Simulation summary

Crystal; System; Method; Remark; Result
Mo(acac)3 adsorbed on Mo(110) precovered with 1.1 acac per nm²; 1.75 nm² cell, acac: acetylacetonate; RPBE//rev-vdW-DF2; "the same calculation in rev-vdW-DF2 missed its lab check on clean surfaces; the layer rearranges into a higher form than its reference, and a lower one may exist; the search may have missed a lower arrangement of the layer"; "adsorption energy E_ads (negative = bound) -0.48 eV; adsorption energy difference from the bare surface (positive if weaker) 1.51 eV"
CH4 adsorbed on the clean α-Al2O3(1-102) surface; adsorbed as the whole molecule, 0.82 per square nanometre; HSE06-D3//r2SCAN+rVV10; -; adsorption energy (negative if bound) -0.34 eV
CH3OH adsorbate on Ir(111) precovered with acetylacetonate (acac) at an areal density of 1.9 nm⁻²; 1.61 nm² cell, acac: acetylacetonate; RPBE//rev-vdW-DF2; the same calculation in rev-vdW-DF2 missed its lab check on clean surfaces; adsorption energy E_ads (negative = bound) 0.10 eV
MoO2Cl2 adsorption complex on clean Ag(111); adsorbed as the whole molecule, 0.87 per square nanometre; vdW-DF2; the same calculation in r2SCAN+rVV10 missed its lab check; adsorption energy (negative if bound) -0.51 eV
N2H4 adsorbed on a freestanding MoS2 monolayer with one S vacancy per 16 top-layer S sites; adsorbed as the whole molecule, 0.72 per square nanometre; HSE06-D3//r2SCAN+rVV10; not checked against measurements; adsorption energy (negative if bound) -0.53 eV
RuCl4 adsorbed on Ru/Si-terminated CsCl-type RuSi(110) precovered with 16.5 Ru per nm²; 0.97 nm² cell; optB88-vdW//rev-vdW-DF2; "the same calculation in rev-vdW-DF2 missed its lab check on clean surfaces; the program warned about an electronic state; an adsorbed state may be short-lived; it may split as it lands"; "adsorption energy E_ads (negative = bound) -6.98 eV; adsorption energy difference from the bare surface (positive if weaker) -2.72 eV"
Ru(CO)5 adsorbed on Ru(0001) already carrying 7.5 H adatoms per square nanometre; lateral cell area: 1.59 nm²; rev-vdW-DF2; "this method missed its lab check on clean surfaces; a ligand is bound by another atom than usual; it may split as it lands"; adsorption energy E_ads (negative = bound) -4.34 eV
BCl3 on the (101) surface of α-cristobalite SiO2 carrying 4.9 NH2 groups per nm²; adsorbed as the whole molecule, 0.61 per square nanometre; ωB97M-V//r2SCAN+rVV10; "not checked against measurements; the surface is metastable, as it has a lower form"; adsorption energy (negative if bound) -1.64 eV
C6H6 adsorbed on the Pt(111) surface; -; RPBE//rev-vdW-DF2; the same calculation in rev-vdW-DF2 missed its lab check; "adsorption energy E_ads (negative = bound) -0.23 eV; formation energy relative to CH4(g) and H2(g) 6.76 eV"
Ni(CH2CHCH2)2/Ni2Al3(10-11) (Al-terminated); -; r2SCAN+rVV10//rev-vdW-DF2; "the same calculation in rev-vdW-DF2 missed its lab check; some starts fell apart, so it may be short-lived"; "adsorption energy E_ads (negative = bound) -3.45 eV; formation energy relative to Ni(s), CH4(g) and H2(g) 4.62 eV"
GeH4 adsorbed on germanium (100)-(2×1) with one OH and one H on every dimer, the OH groups lined up on the same side of the row; adsorbed as the whole molecule, 0.78 per square nanometre; ωB97M-V//r2SCAN+rVV10; not checked against measurements; adsorption energy (negative if bound) -0.33 eV
EtSH adsorbed on fluorinated anatase TiO2(001), with 4.7 terminal F per nm²; coverage 0.78 per nm², intact; RPBE-D3//r2SCAN+rVV10; "not checked against measurements; the real surface's reconstruction is left out"; adsorption energy (negative if bound) -0.67 eV
MoH2Cp2 adsorbed on Mo/Si-terminated tetragonal MoSi2(110); -; optB88-vdW//rev-vdW-DF2; the same calculation in rev-vdW-DF2 missed its lab check; "adsorption energy E_ads (negative = bound) -2.83 eV; formation energy relative to Mo(s), CH4(g) and H2(g) 8.95 eV"
WF6 adsorbed on a bare InAs(110) slab; adsorbed as the whole molecule, 0.64 per square nanometre; ωB97M-V//r2SCAN+rVV10; the same calculation in r2SCAN+rVV10 missed its lab check; adsorption energy (negative if bound) -0.61 eV
O2-adsorbed slab of hydroxylated tetragonal SrTiO3(001), SrO-ended, with 3.3/nm² OH bridging pairs of Sr and 3.3/nm² lattice OH; adsorbed as the whole molecule, 0.83 per square nanometre; RPBE-D3//r2SCAN+rVV10; "not checked against measurements; the real surface's reconstruction is left out; the surface is metastable, as it has a lower form"; adsorption energy (negative if bound) -0.10 eV
HfCp(NMe2)3 adsorbed on bare wurtzite ZnO(10-10); adsorbed as the whole molecule, 0.54 per square nanometre; rev-vdW-DF2//r2SCAN+rVV10; "not checked against measurements; partly dissociated, with a bond stretched by over 18%"; adsorption energy (negative if bound) -2.46 eV
N2O on freestanding 1L-WSe2; adsorbed as the whole molecule, 0.66 per square nanometre; HSE06-D3//r2SCAN+rVV10; not checked against measurements; adsorption energy (negative if bound) -0.23 eV
Ru(EtCp)2 adsorbed on hydroxylated monoclinic HfO2(001), with 7.6 bridging OH per nm²; adsorbed as the whole molecule, 0.95 per square nanometre; r2SCAN+rVV10; not checked against measurements; adsorption energy (negative if bound) -1.10 eV
MoO2Cl2 adsorbed on bare TiC(100); coverage 0.82 per nm², intact; rev-vdW-DF2; the same calculation in r2SCAN+rVV10 missed its lab check; adsorption energy (negative if bound) -3.27 eV
CH4 on the fluorinated MgO(111) surface (bridging F, 13.1 per nm²); adsorbed as the whole molecule, 1.09 per square nanometre; HSE06-D3//r2SCAN+rVV10; not checked against measurements; adsorption energy (negative if bound) -0.15 eV
Si3H8* on Si-precovered Ni-terminated δ-Ni2Si(100) (cell axes ordered b < a < c, 13.4 Si per nm²); lateral cell area: 1.05 nm²; r2SCAN+rVV10//rev-vdW-DF2; the same calculation in rev-vdW-DF2 missed its lab check on clean surfaces; adsorption energy E_ads (negative = bound) -0.59 eV
TiBr4 adsorbed on Al-terminated γ-TiAl(110) precovered with 6.6 C2H5 per nm²; lateral cell area: 1.37 nm²; RPBE//rev-vdW-DF2; "the same calculation in rev-vdW-DF2 missed its lab check on clean surfaces; the surface itself rearranges; may include the slab's own magnetism; the program warned about an electronic state; may include a further rebuilding of the surface"; adsorption energy E_ads (negative = bound) 0.23 eV
CH3NCHC(CH2)OH on the Ni/Si-terminated NiSi(010) surface (b < a < c setting); -; rev-vdW-DF2; this method missed its lab check; "adsorption energy E_ads (negative = bound) -2.71 eV; formation energy referenced to gas-phase CH4, H2O, NH3 and H2 3.11 eV"
SiMe3(OMe) adsorbed on bare monoclinic ZrO2(-111); adsorbed as the whole molecule, 0.75 per square nanometre; r2SCAN+rVV10; "not checked against measurements; at best metastable, as a reacted form is lower in r2SCAN+rVV10"; adsorption energy (negative if bound) -1.29 eV
EtSH adsorbed on zinc-blende ZnS(110), with one H2S for each top Zn, a third of them split into SH and H; adsorbed as the whole molecule, 0.82 per square nanometre; r2SCAN+rVV10; "not checked against measurements; at best metastable, as a reacted form is lower in r2SCAN+rVV10"; adsorption energy (negative if bound) -0.42 eV
AlCl2I adsorbate on D0₂₃-type ZrAl3(110), Al termination; -; r2SCAN+rVV10//rev-vdW-DF2; the same calculation in rev-vdW-DF2 missed its lab check; "adsorption energy E_ads (negative = bound) -2.46 eV; E_form using solid Al and HCl, HI and H2 gases as references -5.48 eV"
adsorbed SiH2I2 on the silicon-terminated (111) surface of NiSi2 already bearing 5.2 CH2CHCH2 per square nanometer; lateral cell area: 1.15 nm²; r2SCAN+rVV10//rev-vdW-DF2; "the same calculation in rev-vdW-DF2 missed its lab check on clean surfaces; the surface itself rearranges; the layer has a lower arrangement that the search missed; the search may have missed a lower arrangement of the layer"; "adsorption energy E_ads (negative = bound) -0.55 eV; adsorption energy difference from the bare surface (positive if weaker) 0.00 eV"
Mo(CO)6 adsorbed on bare hexagonal La2O3(0001); adsorbed as the whole molecule, 0.83 per square nanometre; HSE06-D3//r2SCAN+rVV10; "not checked against measurements; a bond of the surface opens"; adsorption energy (negative if bound) -1.36 eV
SiCl4 adsorbed on Co/Si-terminated CoSi(100) precovered with 1.9 (Cp) per nm²; 1.56 nm² cell; optB88-vdW//rev-vdW-DF2; the same calculation in rev-vdW-DF2 missed its lab check on clean surfaces; adsorption energy E_ads (negative = bound) -0.83 eV
ZrCp(NMe2)3 adsorbed on GaN(0001), with NH2 on three in four of the top Ga atoms and NH3 on the rest; adsorbed as the whole molecule, 0.95 per square nanometre; RPBE-D3//r2SCAN+rVV10; "not checked against measurements; the slab has an unscreened polarization field"; adsorption energy (negative if bound) -0.75 eV
Sc(MeCp)3 adsorbed on Al/Sc-terminated Al3Sc(111) precovered with 3.4 C2H5 per nm²; lateral cell area: 2.03 nm²; r2SCAN+rVV10//rev-vdW-DF2; "the same calculation in rev-vdW-DF2 missed its lab check on clean surfaces; the surface itself rearranges; the layer rearranges into a higher form than its reference, and a lower one may exist"; "adsorption energy E_ads (negative = bound) -0.67 eV; adsorption energy difference from the bare surface (positive if weaker) 0.97 eV"
AlF/NiAl(100) (Al-terminated); -; rev-vdW-DF2; this method missed its lab check; "adsorption energy E_ads (negative = bound) -2.44 eV; formation energy relative to Al(s), HF(g) and H2(g) -2.39 eV"